BaVS3 (Pm-3m), at 6 GPa by mBEEF -> density of states N(E) averaged over approximately E<sub>F</sub> ± 0.2 eV 0.629 states/eV per atom, degree of spin polarisation around E<sub>F</sub> 90.42 %
rhombohedral In<sub>4</sub>AgAu<sub>3</sub> (R3) by PBEsol -> density of states N(E) averaged over approximately E<sub>F</sub> ± 0.2 eV 0.277 states/eV per atom
orthorhombic UFeS3 (Cmcm) by PBEsol -> density of states N(E) averaged over approximately E<sub>F</sub> ± 0.2 eV 1.320 states/eV per atom, degree of spin polarisation around E<sub>F</sub> 87.02 %, largest on-site spin moment 1.623 μB
tetragonal Pt<sub>4</sub>MgCa<sub>2</sub>Ge<sub>3</sub> (P-4m2), (110) plane strained biaxially by -3%, remaining dimensions unchanged by r2SCAN+SOC -> density of states N(E) averaged over approximately E<sub>F</sub> ± 0.2 eV 0.485 states/eV per atom
hexagonal Al<sub>3</sub>Rh (P6<sub>3</sub>/mmc) by PBEsol -> density of states N(E) averaged over approximately E<sub>F</sub> ± 0.2 eV 0.212 states/eV per atom, G<sub>H</sub> 56.53 GPa, isotropic Young's modulus in the Voigt–Reuss–Hill (VRH) scheme 150.1 GPa, elastic constant C<sub>11</sub> 235.3 GPa, elastic constant C<sub>12</sub> 163.3 GPa, elastic constant C<sub>13</sub> 48.24 GPa
LaCo (P63/mmc), +1% biaxial strain in the (0001) plane, other dimensions held by LDA -> density of states N(E) averaged over approximately E<sub>F</sub> ± 0.2 eV 0.741 states/eV per atom, average Fermi velocity 3.469 10⁵ m/s, degree of spin polarisation around E<sub>F</sub> -0.65 %, largest on-site spin moment 0.622 μB, strain energy per atom -12.29 meV atom⁻¹, mean in-plane stress (negative in compression) 1.726 GPa
RaCr2Bi2 (I4/mmm), +1% biaxial strain in the (110) plane by r2SCAN -> density of states N(E) averaged over approximately E<sub>F</sub> ± 0.2 eV 0.501 states/eV per atom, largest on-site spin moment 3.986 μB, strain energy per atom 1.005 meV atom⁻¹, mean in-plane stress (negative in compression) 0.554 GPa
orthorhombic V<sub>2</sub>NbGe<sub>6</sub> (C222), -2.25% equibiaxial strain in (010) by OFR2 -> density of states N(E) averaged over approximately E<sub>F</sub> ± 0.2 eV 0.507 states/eV per atom